Calculated properties

r2SCAN predicts that the magnesium gold gallium silicide Mg4AuGaSi [P4/mmm] has a crystal density of 4.82 g cm⁻³, an energy relative to competing phases of 82 meV atom⁻¹, a cohesive energy (E_coh) of 2.77 eV per atom and a DOS at the Fermi level of 0.19 per eV per atom. r2SCAN gives Na5Tb4Si4O16F [I-4] a crystal density of 5.20 g cm⁻³ and an energy relative to competing phases of -8 meV atom⁻¹. r2SCAN+rVV10 predicts that the cesium tin bismuth phosphide Cs5SnBiP2 [P2_1/c] has a crystal density of 4.78 g cm⁻³, an energy relative to competing phases of 27 meV atom⁻¹ and a cohesive energy (E_coh) of 2.41 eV per atom. r2SCAN predicts that VWN2 [Pbcm] has a crystal density of 11.11 g cm⁻³, an energy relative to competing phases of 120 meV atom⁻¹ and a cohesive energy (E_coh) of 6.35 eV per atom. SCAN gives the palladium thorium oxide Pd6ThO8 [Fm-3m] a crystal density of 7.28 g cm⁻³. r2SCAN+rVV10 gives kesterite Ag2ZnSnTe4 a crystal density of 5.98 g cm⁻³, an energy relative to competing phases of 18 meV atom⁻¹ and a cohesive energy (E_coh) of 2.92 eV per atom. r2SCAN gives the barium lead magnesium fluoride BaPbMg3F10 [C2/m] a crystal density of 5.23 g cm⁻³, an energy relative to competing phases of 10 meV atom⁻¹ and a cohesive energy (E_coh) of 4.90 eV per atom. r2SCAN gives the gallium rhodium oxide Ga3Rh5O12 [R3] a crystal density of 7.39 g cm⁻³, an energy relative to competing phases of 53 meV atom⁻¹ and a cohesive energy (E_coh) of 4.79 eV per atom. r2SCAN+U predicts that the zinc manganese oxide Zn4MnO5 [I-4] has a crystal density of 5.44 g cm⁻³ and an energy relative to competing phases of 19 meV atom⁻¹. r2SCAN+rVV10 gives Sc3Zr2 intermetallic [Cmcm] a crystal density of 4.42 g cm⁻³, an energy relative to competing phases of 25 meV atom⁻¹, a cohesive energy (E_coh) of 4.90 eV per atom and a DOS at the Fermi level of 1.32 per eV per atom. r2SCAN predicts that 4H-gallium mononitride [P6_3mc] has a crystal density of 6.11 g cm⁻³, an energy relative to competing phases of -642 meV atom⁻¹ and a cohesive energy (E_coh) of 4.46 eV per atom. As measured, GaN (wurtzite, P63mc) has a density of 6.1 g/cm³ (300 K) and a cohesive energy of 4.48 eV per atom. r2SCAN+rVV10 predicts that trifluorosulfonium tetrafluoroborate ((SF3)(BF4)) [Cmc2_1] has a crystal density of 2.21 g cm⁻³, an energy relative to competing phases of 19 meV atom⁻¹ and a cohesive energy (E_coh) of 4.06 eV per atom. r2SCAN+U gives iron(III) oxyfluoride (FeOF) [Pmn2_1] a crystal density of 4.55 g cm⁻³ and an energy relative to competing phases of 7 meV atom⁻¹. Experimentally, FeOF (rutile, P42/mnm) has a density of 4.56 g/cm³ (X-ray density, X-ray cell). r2SCAN+rVV10 predicts that the sodium iridium selenide NaIrSe2 [P-3m1] has a crystal density of 7.66 g cm⁻³, an energy relative to competing phases of -21 meV atom⁻¹ and a cohesive energy (E_coh) of 4.26 eV per atom. r2SCAN gives Re4Os2Ir intermetallic [Cmcm] a crystal density of 21.75 g cm⁻³, an energy relative to competing phases of 10 meV atom⁻¹, a cohesive energy (E_coh) of 7.82 eV per atom and a DOS at the Fermi level of 0.52 per eV per atom. r2SCAN+rVV10 predicts that LiSrGaAl2N4 [P4_2/m] has a crystal density of 4.35 g cm⁻³, an energy relative to competing phases of 17 meV atom⁻¹ and a cohesive energy (E_coh) of 4.88 eV per atom. r2SCAN gives the barium gadolinium oxide Ba3Gd4O9 [R32] a crystal density of 6.94 g cm⁻³, an energy relative to competing phases of 33 meV atom⁻¹ and a cohesive energy (E_coh) of 6.34 eV per atom. r2SCAN gives Na3Mn6Ga2As6Te2 [P-3m1] a crystal density of 4.45 g cm⁻³, an energy relative to competing phases of 112 meV atom⁻¹, a cohesive energy (E_coh) of 3.14 eV per atom and a DOS at the Fermi level of 0.11 per eV per atom. r2SCAN predicts that LiIn2Bi intermetallic [P4/mmm] has a crystal density of 7.35 g cm⁻³, a cohesive energy (E_coh) of 2.34 eV per atom and a DOS at the Fermi level of 0.409 per eV per atom. r2SCAN gives the potassium tungsten nitride K3WN3 [C2/m] a crystal density of 4.01 g cm⁻³, an energy relative to competing phases of 74 meV atom⁻¹ and a cohesive energy (E_coh) of 4.07 eV per atom. r2SCAN gives Ba2CePtO6 [Fm-3m] a crystal density of 7.81 g cm⁻³, an energy relative to competing phases of -56 meV atom⁻¹ and a cohesive energy (E_coh) of 5.72 eV per atom. r2SCAN+U predicts that the holmium copper oxide HoCuO3 [Pnma] has a crystal density of 7.61 g cm⁻³ and an energy relative to competing phases of 107 meV atom⁻¹. r2SCAN+rVV10 predicts that the lead tin sulfide PbSnS2 [P2_1/c] has a crystal density of 6.39 g cm⁻³, an energy relative to competing phases of 10 meV atom⁻¹ and a cohesive energy (E_coh) of 3.77 eV per atom. In the lab, PbSnS2 (teallite, Pnma) shows a density of 6.501 g/cm³. vdW-DF-cx predicts that rhodium monotelluride (RhTe) [P4/nmm] has a crystal density of 8.45 g cm⁻³, an energy relative to competing phases of 115 meV atom⁻¹ and a DOS at the Fermi level of 0.86 per eV per atom. r2SCAN predicts that CoAl(BO3)2 [P2_1/c] (no spin) has a crystal density of 4.30 g cm⁻³ and a cohesive energy (E_coh) of 6.19 eV per atom. r2SCAN gives CsCuSiS4 [I4/mcm] a crystal density of 2.64 g cm⁻³, an energy relative to competing phases of 38 meV atom⁻¹ and a cohesive energy (E_coh) of 3.83 eV per atom. r2SCAN+U predicts that ZnFeOF3 [P2_1/m] has a crystal density of 4.58 g cm⁻³ and an energy relative to competing phases of 92 meV atom⁻¹. r2SCAN gives the gallium aluminum carbide GaAl2C [P3m1] a crystal density of 3.74 g cm⁻³, an energy relative to competing phases of 184 meV atom⁻¹, a cohesive energy (E_coh) of 4.35 eV per atom and a DOS at the Fermi level of 0.31 per eV per atom. r2SCAN gives the titanium nitride Ti4N3 [C2/m] a crystal density of 5.12 g cm⁻³, an energy relative to competing phases of -1 meV atom⁻¹ and a DOS at the Fermi level of 0.48 per eV per atom. r2SCAN predicts that the zinc tin fluoride ZnSnF4 [Pnna] has a crystal density of 5.21 g cm⁻³, an energy relative to competing phases of 27 meV atom⁻¹ and a cohesive energy (E_coh) of 3.85 eV per atom. r2SCAN+rVV10 predicts that ordered LiIn0.5Al0.5Si [I-42d] has a crystal density of 3.17 g cm⁻³, an energy relative to competing phases of 19 meV atom⁻¹ and a cohesive energy (E_coh) of 3.44 eV per atom. r2SCAN gives monocalcium gallate (CaGa2O4) [Pnma] a crystal density of 4.68 g cm⁻³, an energy relative to competing phases of 22 meV atom⁻¹ and a cohesive energy (E_coh) of 5.17 eV per atom.